- amorphous indium gallium oxide with an atomic In:Ga ratio of 1:5, Ga atom (neighbours O at 1.93, 1.94, 1.97 and 2.03 Å; H at 1.58 Å; nearest metal Ga at 2.73 Å; 1.58 Å from the defect) at an O vacancy holding two H (charge 0; as two H on metals; the missing O was bonded to 3 Ga; nearest metals Ga at 2.0 Å, Ga at 2.0 Å, Ga at 2.5 Å, Ga at 3.2 Å and Ga at 3.6 Å): r2SCAN (remark: not checked against measurements; a learned potential made the glass; with the core hole its sign may differ) ΔE_B(Ga 1s, initial state) with respect to the pristine-film Ga average -0.18 eV, ΔE_B(Ga 1s, initial state) with respect to the same site in the defect-free cell -0.23 eV